At the r2SCAN level, tetragonal Th$_{2}$Ge(101) surface (I4/mcm, No. 140) shows a surface energy σ of 1.4 J/m². At the r2SCAN level, η2-AlCu(010) surface (C2/m, No. 12) (remark: on (010), next to Al) shows a dissociation barrier of adsorbed NH$_{3}$ (r2SCAN) of 1.11 eV, an activation barrier E$_{a}$ for dissociative adsorption of NH$_{3}$(g) calculated with the r2SCAN functional of 0.30 eV and a r2SCAN saddle-point energy for NH$_{3}$ dissociation of 0.295 eV. At the RPA on RPBE's orbitals, for rev-vdW-DF2's lowest face level, tetragonal Zr$_{3}$Te$_{2}$ (I4/mmm, No. 139) shows a surface formation energy calculated within the random-phase approximation (RPA) of 0.20 J/m². According to r2SCAN+rVV10, tetragonal Sn$_{2}$InAgBa (I4mm, No. 107) has a shear modulus of 19 GPa and a tensile modulus of 52 GPa.